DFT results

cubic In1 P1 (F-43m), S_P substitutional defect at a 90° Shockley partial with In core, Burgers vector 1/6⟨112⟩, line along ⟨110⟩, glide plane (111), core structure: glide set, with the double-period reconstruction, one defect per 16.7 Å of line by HSE06 on r2SCAN geometries (remark: not checked against measurements) → stable q (core site, E$_{F}$ 64% of the way from VBM to CBM) 1 e, equilibrium charge state q in the bulk for E$_{F}$ = E$_{VBM}$ + 64% of E$_{g}$ 1 e